According to r²SCANh, monoclinic SnTbO3Cl (C2/m) has a density of 6.18 g/cm³ and an energy above competing phases of 35 meV/atom.

At the r²SCAN+rVV10 level, monoclinic rubidium silver chloride RbAgCl4 (C2/c) shows a density of 3.34 g/cm³, an energy above competing phases of 45 meV/atom and a cohesive energy of 2.65 eV/atom.

According to PBEsol, rhombohedral lanthanum titanium oxide La4Ti3O12 (R-3) has a density of 6.46 g/cm³ and an energy above competing phases of 10 meV/atom.

According to r²SCAN, trigonal lutetium oxysulphide (Lu2O2S) (P-3m1) has a density of 8.95 g/cm³, an energy above competing phases of -96 meV/atom and a cohesive energy of 6.92 eV/atom. When it is measured, the density is 8.9 g/cm³.

At the r²SCAN+rVV10 level, rhombohedral Hg2TeS (R3m) shows a density of 7.75 g/cm³, an energy above competing phases of 65 meV/atom, a cohesive energy of 1.90 eV/atom and a states at Fermi level of 0.04 per eV per atom.

According to r²SCAN, hexagonal Zr5CuIn3 intermetallic (P-62m) has a density of 7.43 g/cm³, an energy above competing phases of 35 meV/atom, a cohesive energy of 4.72 eV/atom and a states at Fermi level of 0.82 per eV per atom.

At the r²SCAN level, tetragonal WAl intermetallic (P4/nmm) shows a density of 11.44 g/cm³, an energy above competing phases of 28 meV/atom, a cohesive energy of 5.91 eV/atom and a states at Fermi level of 0.40 per eV per atom.

At the r²SCAN+rVV10 level, tetragonal zinc indium tin phosphide ZnIn2SnP4 (I-42m) shows a density of 4.67 g/cm³, an energy above competing phases of 8 meV/atom and a cohesive energy of 3.38 eV/atom.

At the r²SCAN+U level, orthorhombic strontium metavanadate (SrV2O6) (Pnma) shows a density of 4.22 g/cm³ and an energy above competing phases of -5 meV/atom.

According to r²SCAN, Sc5BS4 (I4/m) has a density of 3.50 g/cm³, an energy above competing phases of 14 meV/atom, a cohesive energy of 5.68 eV/atom and a states at Fermi level of 0.31 per eV per atom.

At the r²SCAN level, orthorhombic magnesium beryllium telluride MgBe2Te3 (Cmc21) shows a density of 4.53 g/cm³, an energy above competing phases of 34 meV/atom and a cohesive energy of 3.32 eV/atom.

According to r²SCAN, AgBiO3 (R-3) has a density of 8.23 g/cm³, an energy above competing phases of 61 meV/atom, a cohesive energy of 3.40 eV/atom and a states at Fermi level of 0.15 per eV per atom. Measurements on it find a density of 8.18 g/cm³ (ilmenite-type, 296 K, from unit cell, neutron powder diffraction).

At the PBEsol level, antiperovskite ZnNi3C shows a density of 8.18 g/cm³, an energy above competing phases of 104 meV/atom and a states at Fermi level of 0.95 per eV per atom.

At the r²SCAN+rVV10 level, β-trizinc diphosphate shows a density of 4.41 g/cm³, an energy above competing phases of 8 meV/atom and a cohesive energy of 4.85 eV/atom. In experiments on Zn3(PO4)2 (monoclinic), the density is 4 g/cm³ (288 K).

At the r²SCAN level, Y3Ge3Si2 (P-62m) shows a density of 5.38 g/cm³, an energy above competing phases of 10 meV/atom, a cohesive energy of 4.91 eV/atom and a states at Fermi level of 0.48 per eV per atom.

At the r²SCAN level, MnPt2Au (P4/mmm) shows a density of 17.13 g/cm³, an energy above competing phases of 38 meV/atom, a cohesive energy of 4.91 eV/atom and a states at Fermi level of 0.40 per eV per atom.

According to r²SCAN, hexagonal Y4GeN3 (P63/mmc) has a density of 5.78 g/cm³, an energy above competing phases of 75 meV/atom, a cohesive energy of 5.98 eV/atom and a states at Fermi level of 0.14 per eV per atom.

According to r²SCAN, orthorhombic Sc6Ni2Sn intermetallic (Immm) has a density of 4.55 g/cm³, an energy above competing phases of 13 meV/atom, a cohesive energy of 4.53 eV/atom and a states at Fermi level of 0.52 per eV per atom.

At the r²SCAN+rVV10 level, rhombohedral ZnYPO (R-3m) shows a density of 5.13 g/cm³, an energy above competing phases of -47 meV/atom and a cohesive energy of 5.21 eV/atom.

At the r²SCAN level, orthorhombic strontium scandium oxide Sr2ScO3 (Immm) shows a density of 5.06 g/cm³, an energy above competing phases of 211 meV/atom, a cohesive energy of 5.60 eV/atom and a states at Fermi level of 0.27 per eV per atom.

According to r²SCAN, rhombohedral lanthanum titanium nitride LaTiN2 (R-3m) has a density of 6.88 g/cm³, an energy above competing phases of 194 meV/atom, a cohesive energy of 6.09 eV/atom and a states at Fermi level of 0.30 per eV per atom.

According to r²SCAN, tetragonal Zn2MnRa2As2O2 (I4/mmm) has a density of 7.37 g/cm³, an energy above competing phases of 10 meV/atom, a cohesive energy of 3.73 eV/atom and a states at Fermi level of 0.05 per eV per atom.

According to r²SCAN, cubic Zr6Cu16Al7 intermetallic (Fm-3m) has a density of 6.97 g/cm³, an energy above competing phases of -35 meV/atom, a cohesive energy of 4.58 eV/atom and a states at Fermi level of 0.39 per eV per atom.

According to r²SCANh, triclinic Pr2SiO4CN2 (P-1) has a density of 5.06 g/cm³ and an energy above competing phases of -28 meV/atom.